Computed values

When MoTaC2 [P4/mmm] is calculated with DFT (PBEsol), the C13 is 136.1 GPa, the C33 is 738.5 GPa, the C44 is 166.6 GPa, the VRH Poisson's ratio is 0.247, the longitudinal sound speed in the polycrystalline material is 7.327 km s⁻¹ and the polycrystalline transverse sound velocity is 4.247 km s⁻¹.

We ran DFT (PBE) on platinum dialuminide [I4/mmm] and found that its C13 is 85.51 GPa, its C33 is 342.4 GPa, its C44 is 92.12 GPa and its VRH Poisson's ratio is 0.359.

When MoWO4 [P-6m2] is calculated with PBE+D3(BJ), the C13 is 9.84 GPa, the C33 is 57.96 GPa, the C44 is 10.25 GPa and the VRH Poisson's ratio is 0.268.

We ran PBE+D3(BJ) on Pb2KPCl2 [P-6m2] and found that its C13 is 22.97 GPa, its C33 is 68.14 GPa and its C44 is 20.21 GPa.